Calculated properties

With r2SCAN meta-GGA, we obtain for PtCoV₂ (P4/mmm, No. 123) a Co spin moment magnitude (with SOC) of 1.13 μ_B and a spin contribution to the total magnetic moment with SOC of 0.00 μB per formula unit.
With r2SCAN meta-GGA, we obtain for IrCo₂Fe (P4/mmm, No. 123) a Fe spin moment magnitude (with SOC) of 3.11 μ_B, a Co spin moment magnitude (with SOC) of 2.06 μ_B, an Ir spin moment magnitude (with SOC) of 0.71 μ_B and a spin contribution to the total magnetic moment with SOC of 7.65 μB per formula unit.
Calculations on WFeCa₂O₆ (P1̄, No. 2) with r²SCAN+U yield a Fe spin moment magnitude (with SOC) of 3.42 μ_B.
Calculations on 12L-perovskite Ir₃GdBa₄O₁₂ with r2SCAN meta-GGA yield a Gd spin moment magnitude (with SOC) of 6.77 μ_B.
Calculations on IrNiTlCl₆ (P312, No. 149) with r²SCAN+U+rVV10 yield a Ni spin moment magnitude (with SOC) of 1.67 μ_B.
With r2SCAN meta-GGA, we obtain for Os₄PuP₁₂ (Im3̄, No. 204) a Pu spin moment magnitude (with SOC) of 4.52 μ_B and a spin contribution to the total magnetic moment with SOC of 4.16 μB per formula unit.
Calculations on orthorhombic perovskite USrO₃ with r²SCAN+U yield a U spin moment magnitude (with SOC) of 1.56 μ_B and a spin contribution to the total magnetic moment with SOC of 1.90 μB per formula unit.
With r2SCAN meta-GGA, we obtain for Ta₈CoSe₈ (Pnma, No. 62) a Co spin moment magnitude (with SOC) of 0.70 μ_B.
With r2SCAN meta-GGA, we obtain for PuAcNa₂O₆ (P2₁/c, No. 14) a Pu spin moment magnitude (with SOC) of 1.08 μ_B.
With r²SCAN+rVV10, we obtain for CsCmPo₂ (R3̄m, No. 166) a size of the spin moment μS per curium atom with spin-orbit interaction included of 6.73 μ_B.
With r²SCAN+rVV10, we obtain for MnBi₂Cs₂S₅ (Pnma, No. 62) a Mn spin moment magnitude (with SOC) of 4.12 μ_B.
With r²SCAN+rVV10, we obtain for Na2ReCl6 (R-3) a Re spin moment magnitude (with SOC) of 1.80 μ_B.